We ran r2SCAN on SrCa2Cu3O6 (C2/m) and found that its mean interatomic distance between strontium and its 8 nearest neighbouring atoms is 2.561 Å and its mean interatomic distance between calcium and its 8 nearest neighbouring atoms is 2.512 Å.

When BaSr2Ag3O6 (C2/m) is calculated with r2SCAN, the mean interatomic distance between strontium and its 8 nearest neighbouring atoms is 2.712 Å.

When BaSrAl4S4Se4 (C222) is calculated with r2SCAN, the mean interatomic distance between strontium and its 8 nearest neighbouring atoms is 3.244 Å.

We ran r2SCAN on SrPb3Zr4Se12 (Pm) and found that its mean interatomic distance between strontium and its 8 nearest neighbouring atoms is 3.256 Å and its mean interatomic distance between lead and its 8 nearest neighbouring atoms is 3.344 Å.